First-principles data

With DFT-r2SCAN, we obtain for ordered PtGe0.5Si0.5 [No. 31] a D(E) averaged from about 0.4 eV below to about 0.4 eV above EF of 0.248 states/eV per atom.